Calculated properties

1. gaseous hmds, name: bis(trimethylsilyl)aminyl radical: ωB97M-V//ωB97X-D3(BJ) contribution of nitrogen 2p atomic orbitals to the molecular orbital holding the excess electron in the relaxed anion 74 %, contribution of carbon 2p atomic orbitals to the molecular orbital holding the excess electron in the relaxed anion 15 %, contribution of carbon 2s atomic orbitals to the molecular orbital holding the excess electron in the relaxed anion 4 %, root-mean-square radius of the excess electron's orbital at the optimized anion geometry 1.7 Å
2. bare Mo(110), reaction C4H7O* + H2 → butanal + H* at a full inhibitor layer of butanal (bound by butanal → C4H7O* + ½ H2; 5.9 per nm²), 1.54 nm² cell, gas at 10 Pa: transition-state theory on r2SCAN+rVV10 (remark: this method missed its lab check on layers' densities and losses; the reference surface relaxed to a lower form) Arrhenius desorption energy E<sub>des</sub> of the gaseous product, T = 250 °C 1.75 eV, log10(A<sub>des</sub> / s⁻¹) for the gaseous product at 250 °C 19.2, log10 k in s⁻¹ for the product desorption step at 250 °C 2.4
3. a-InGaZnO (In:Ga:Zn = 1:1:4), Zn atom (bonded to 3 O; to 4 O without the defect; 2.29 Å from the defect) at an O vacancy (charge +2; the missing O was bonded to 1 Ga and 3 Zn; nearest metals Zn at 1.8 Å, Zn at 2.3 Å, Zn at 2.3 Å, Ga at 2.3 Å and Ga at 3.2 Å): LAK on r2SCAN geometries (remark: such values missed their lab check; a learned potential made the glass; includes a lasting rearrangement of the glass) ⁶⁷Zn NQCC (C_Q) 52.8 MHz
4. Si(100)-(2×1) passivated with one Cl per dimer atom (two per dimer), etch step (*Si)SiCl3 + HCl(g) → *SiH + SiCl4(g) (HCl breaking the last Si-Si back bond; once the site has reacted with 2 Cl2), 1.18 nm² cell: r2SCAN+rVV10 (remark: includes the strain of a crowded layer) Si-H distance of the newly formed bond in the product 1.47 Å
5. the reaction Mo(NH2)(CO)3* → Mo(NH2)(CO)2* + CO* on Mo/N-terminated β-Mo2N(001): harmonic transition-state theory on optB88-vdW//rev-vdW-DF2 (remark: the same calculation in rev-vdW-DF2 missed its lab check on barriers) log₁₀ of the forward rate constant k<sub>f</sub> (s⁻¹) at 200 °C 9.7, log₁₀ of the forward rate constant k<sub>f</sub> (s⁻¹) at 300 °C 10.2, log₁₀ of the forward rate constant k<sub>f</sub> (s⁻¹) at 400 °C 10.5
6. initially bare amorphous HfO<sub>2</sub> surface after substitution of 2 Cl for each of 2.5 O atoms per nm², 1.20 nm² cell: HSE06//r2SCAN+rVV10 (remark: a rebuilt layer, which a real surface needn't reach; one patch of a glass that a learned potential made) highest occupied state of the slab's upper half relative to the vacuum level -8.36 eV, conduction band edge of the slab's upper half on the absolute (vacuum) scale -3.03 eV
7. HfF<sub>4</sub> (100), top Hf atom (originally bonded to 6 F) carrying 2 I (the surface has 2 F fewer), 1.52 nm² cell: r2SCAN+rVV10 (remark: a state may be metastable) Hf Bader charge 2.67 e, Σq_Bader over the ligands -1.00 e, outward displacement of the Hf atom 0.00 Å, shortest Hf–surface bond length 2.07 Å, remaining surface coordination of the Hf atom, ligands excluded 5
8. gaseous SiCl4(NHMe2)⁻, doublet, anion of: tetrachloro(dimethylamine)silicon: ωB97X-D3(BJ) Hirshfeld charge of the silicon atom 0.17 e, least positive Hirshfeld partial charge among the chlorine atoms -0.37 e, most positive Hirshfeld charge on a single Cl atom -0.23 e, Hirshfeld charge on the dimethylamine ligand 0.04 e, spin population (Hirshfeld) of the silicon atom 0.47, minimum Cl atomic spin population (Hirshfeld) 0.01
9. pair of neutral Li and Cs atoms in vacuum, lowest electronic state found, classical scattering by the repulsive part of the potential, Li striking Cs at rest, by laboratory energy: scalar-relativistic r2SCAN (remark: not checked against measurements) S<sub>n</sub> at 105 eV 25.5 eV Å², S<sub>n</sub> at 316 eV 38.2 eV Å², S<sub>n</sub> at 1052 eV 52.5 eV Å², S<sub>n</sub> at 3157 eV 61.9 eV Å²
10. Gd-doped 180° (110) domain wall (Gd on the Hf site) in the polar orthorhombic Pca2_1 phase of Hf<sub>0.5</sub>Zr<sub>0.5</sub>O<sub>2</sub>, with the tetragonal pattern reversed and the polar layers in register, cations ordered in planes that alternate along c, charge -1, defect at (0.5, 0.5, 0) of the non-polar parent's cell, one defect per 74 Å² of wall: PBEsol on r2SCAN+rVV10 geometries (remark: not checked against measurements; uncorrected for its images' field, which can attract the wall) trapping energy of the defect at the domain wall, positive if attractive 0.142 eV, unsigned energy difference of the defect between the two domains 0.000 eV
11. TaC (Fm-3m), Si migration by the vacancy mechanism, on C's site, paired with a vacancy of C: optB86b-vdW on r2SCAN geometries (remark: not checked against measurements) vacancy–solute binding energy, positive for attraction 0.16 eV
12. rutile SnO2 (P42/mnm), N on O's site, neutral, 1 unpaired electron, 1e20 defects/cm³: HSE06 (partly with r2SCAN force constants) + T-matrix and Boltzmann transport (remark: the same calculation in r2SCAN missed its lab check; leaves out scattering by the defect's spin or reorientation) defect contribution to the mean phonon scattering rate at 1.5 THz 0.10 ns⁻¹, defect contribution to the mean phonon scattering rate at 2 THz 0.38 ns⁻¹, defect contribution to the mean phonon scattering rate at 3 THz 3.4 ns⁻¹, defect contribution to the mean phonon scattering rate at 4 THz 6.0 ns⁻¹, defect contribution to the mean phonon scattering rate at 6 THz 5.2 ns⁻¹, defect contribution to the mean phonon scattering rate at 8 THz 22 ns⁻¹
13. amorphous Al2O3 with 7.2 OH per nm², reaction O-H* + GeCl4 → O-GeCl3* + HCl, 1.11 nm² cell, gas at 10 Pa: transition-state theory on r2SCAN+rVV10 (remark: not checked against measurements; one patch of a glass that a learned potential made; the slab has a lower form) Arrhenius desorption energy E<sub>des</sub> of the gaseous product, T = 250 °C 0.33 eV, log10(A<sub>des</sub> / s⁻¹) for the gaseous product at 250 °C 14.4, log10 k in s⁻¹ for the product desorption step at 250 °C 11.2
14. Be-doped wurtzite ZnO with Be on 8.33% of cation sites, (0001) film at -1% biaxial strain, one quasi-random Zn44Be4O48 cell: r2SCAN+rVV10 (remark: not checked against measurements) static dielectric constant perpendicular to c at fixed strain 8.46, static dielectric constant along c at fixed strain 9.22
15. Si-N cleavage reaction in the SiN_x wet etch by aqueous HCl (model cluster Si(NH<sub>2</sub>)<sub>3</sub>-N(SiH<sub>3</sub>)<sub>2</sub>), 3 further explicit waters, etchant at 1 mol/L, its parts already together, direct path with no adduct: r2SCAN-D4/SMD//B3LYP-D4 (remark: this method missed its lab check) complexation free energy at 25 °C (reactant complex minus separated reactants) -24.6 kJ/mol, Gibbs free energy of the transition state (Si–Cl formation, Si–N cleavage) relative to the separated reactants at 25 °C 64.7 kJ/mol, free energy of the product complex with respect to the isolated reactants at 25 °C -36.8 kJ/mol
16. Rh(111) + 4.0 F nm⁻² (terrace), etch step *RhF2 + *F → RhF3(g) (the Rh is an adatom, and takes F from the terrace), 0.99 nm² cell: rev-vdW-DF2//r2SCAN+rVV10 (remark: not checked against measurements; its electronic state is in doubt; r2SCAN+rVV10's magnetism here may be an artefact; the open-shell product is less sure) overall barrier including desorption (largest rise from any state to a later one) 3.60 eV
17. rock-salt MgO, (F<sub>O</sub>–H<sub>i</sub>) defect complex, in its lowest form at each charge: DD-r2SCAN (remark: the pair may not be bound; not checked against measurements) E(+2/0) - E<sub>VBM</sub> 4.85 eV, linear pressure coefficient of ε(+2/0) − E<sub>VBM</sub> 10 meV/GPa, pressure derivative of the (+2/0) level depth below the conduction-band minimum 55 meV/GPa
18. monoclinic ordered Hf<sub>0.5</sub>Zr<sub>0.5</sub>O<sub>2</sub> (Pc, monoclinic), (Al<sub>Hf</sub>–Va<sub>O</sub>) defect complex, polar orthorhombic phase, Hf and Zr in alternate (001) planes, charge +1, on the O site with 2 Hf at 2.04 to 2.13 Å and 1 Zr at 2.17 Å, atom: Al with 5 O at 1.83 to 1.93 Å, part of the defect: r2SCAN ΔSCF (remark: such values missed their lab check, which had only other elements) Al 2p core-level shift with respect to Al_Hf in the -1 charge state 0.15 eV, initial-state contribution to the Al 2p core-level shift relative to substitutional Al on the Hf site in charge state -1 0.13 eV, Al 2p XPS shift due to final-state effects (referenced to aluminum substituting for hafnium in the -1 charge state) 0.02 eV
19. B-doped wurtzite AlN with B on 25% of cation sites, stress-free, one quasi-random Al36B12N48 cell: DFT-HSE06 static dielectric constant perpendicular to c at fixed strain 8.54, static dielectric constant along c at fixed strain 10.96
20. the gas-phase reaction Mo(cyclo[CH2CHCHCHCHCHCH])(CO)2 + Si(OH)(NH2)3 → MoH(cyclo[CH2CHCHCHCHCHCH])(OSi(NH2)3)(CO)2, second reactant: a molecular model of a silanol on nitride; surface modeled: silicon nitride: transition-state theory with Eckart tunneling on ωB97M-V//ωB97X-D3(BJ) (remark: not checked against measurements) log10(k<sub>∞</sub>/k<sub>coll</sub>) at 100 °C -8.0, log10(k<sub>∞</sub>/k<sub>coll</sub>) at 200 °C -7.8, log10(k<sub>∞</sub>/k<sub>coll</sub>) at 300 °C -7.7, log10(k<sub>∞</sub>/k<sub>coll</sub>) at 400 °C -7.7
21. amorphous Ga-Zn oxide (Ga:Zn = 2:1), Ga atom (bonded to 4 O and 1 H; to 5 O without the defect; 1.94 Å from the defect) at an O vacancy holding one H (charge -1; as H on metal; the missing O was bonded to 3 Ga; nearest metals Ga at 1.9 Å, Ga at 1.9 Å, Ga at 2.3 Å, Zn at 3.2 Å and Ga at 3.3 Å): DFT-r2SCAN (remark: not checked against measurements; a learned potential made the glass; metals trap two of the electrons, and in HSE06 such forms are almost never as stable as charge +1; without the cell's charged background, about 0.2 eV higher per unit of positive charge; with the core hole its sign may differ) initial-state ΔBE(Ga 1s) vs. the Ga mean in the defect-free film 0.84 eV, Ga 1s binding energy shift in the initial-state approximation, relative to the same atom without the defect 0.54 eV
22. pre-reactive complex for the oxidative addition reaction PtCl2(CO) + SiH2Cl2 → Pt(SiH2Cl)Cl3(CO) in the gas phase, multiplicity: singlet: r2SCAN-D4//ωB97X-D3(BJ) (remark: not checked against measurements) relative enthalpy ΔH at 298 K (isolated reactants taken as zero) -77.5 kJ/mol
23. pre-reactive complex for gas-phase ligand exchange between RhCl(PF3)2 and Si2H6 to form RhH(PF3)2 and SiH3SiH2Cl, multiplicity: singlet: PBE0-D3(BJ)//ωB97X-D3(BJ) (remark: not checked against measurements) relative enthalpy ΔH at 298 K (isolated reactants taken as zero) -100.1 kJ/mol
24. the gas-phase reaction Si(OMe)3(OPh) → Si(OMe)3 + OPh: ωB97M(2)//PBE0-D3(BJ) (remark: not checked against measurements) bond-breaking enthalpy at 298 K 450.5 kJ/mol
25. the aqueous reaction CH3C(O)OOH + SiH(SiH3)2(OSiH3) → CH3COOH + SiH(SiH3)(OSiH3)2, undissociated molecules at 1 mol/L in pure water, no explicit solvent: PBE0-D3(BJ)/SMD//B3LYP-D4 (remark: checked against only a few measurements) Δ<sub>r</sub>G(25 °C) -502.1 kJ/mol
26. ZB InP, (C<sub>P</sub>–S<sub>P</sub>) defect complex, charge 0, Cs symmetry: PBEsol at r2SCAN's lattice ⟨d(C–In)⟩ (defect C, 4 neighbors, 64-site cell, 1 k-point) 2.224 Å
27. substitutional Co on the W site with an adjacent H adatom in freestanding single-layer 2H-WS<sub>2</sub>: DFT-HSE06 (remark: such sites, shapes and spins missed their lab check) Co–S bond length to the nearest neighbor (q = 0) 2.20 Å, Bader charge on Co (q = 0) 0.58 e, H–S bond length to the nearest neighbor (q = 0) 1.35 Å, height of the H atom above the outermost atomic plane (q = 0) 1.13 Å, Bader charge on H (q = 0) 0.00 e, net spin magnetic moment (q = -1) 1 Bohr magnetons
28. surface reaction CoH(ads) → Co(ads) + H(ads) on Co/Si-terminated CoSi(100): r2SCAN+rVV10//rev-vdW-DF2 (remark: the same calculation in rev-vdW-DF2 missed its lab check; the energy of spin polarization is rev-vdW-DF2's; the slab's lower magnetic state isn't used; the top lies below the separated reactants or products) intrinsic activation energy of the surface step, from the adsorbed reactant 0.42 eV
29. a-InGaZnO (In:Ga:Zn = 3:1:1), Zn atom (neighbours O at 1.93, 1.94, 1.99 and 2.06 Å; nearest metal In at 2.96 Å; 2.71 Å from the defect) at interstitial H (charge +1; as a hydroxyl; nearest metals Ga at 2.4 Å, Zn at 2.7 Å, Zn at 2.8 Å, Zn at 2.9 Å and Ga at 3.0 Å): HSE06 on r2SCAN geometries (remark: such values missed their lab check; a learned potential made the glass) ⁶⁷Zn NQCC (C_Q) -17.1 MHz, EFG asymmetry parameter η 0.66
30. gas-phase reaction Fe(Me-amd)3 → Fe(Me-amd)2 + Me-amd, Me-amd: N,N'-dimethylacetamidinato: a collision-limit estimate on ωB97M(2)//PBE0-D3(BJ) (remark: not checked against measurements; a ground state's spin is unsure) log10 of the upper-bound first-order rate constant (s⁻¹) in the high-pressure limit at 200 °C -0.5, log10 of the upper-bound first-order rate constant (s⁻¹) in the high-pressure limit at 300 °C 3.1, log10 of the upper-bound first-order rate constant (s⁻¹) in the high-pressure limit at 400 °C 5.6
31. Si–O scission by HF(aq) in the SiF<sub>3</sub>-OAs(OH)<sub>2</sub> cluster representing As-doped oxide, 3 further explicit waters, etchant at 1 mol/L, associative path: PBE0-D3(BJ)/SMD//B3LYP-D4 (remark: this method missed its lab check; in ωB97M-V/SMD it lies below a neighboring minimum, so is no barrier from that side) free energy of the H-transfer transition state TS3 relative to the isolated reactants at 25 °C 7.7 kJ/mol, Gibbs free energy of the fourth transition state (H transfer) relative to the separated reactants at 25 °C 7.7 kJ/mol
32. reaction Ru(EtCp)2(g) + 4 HCHO(g) → Ru(s) + 7 C2H2(g) + 4 CO(g) + 6 H2(g): rev-vdW-DF2 (remark: this method missed its lab check, putting depositions too far uphill) electronic energy of reaction 19.06 eV, ΔG<sub>rxn</sub> (200 °C, each gas at 1 bar) 8.75 eV, ΔG<sub>rxn</sub> (300 °C, each gas at 1 bar) 6.97 eV, ΔG<sub>rxn</sub> (400 °C, each gas at 1 bar) 5.17 eV